Simulation summary

MgCdSe2 [I-42d] | DFT (PBEsol) | formation energy: -0.9 eV/atom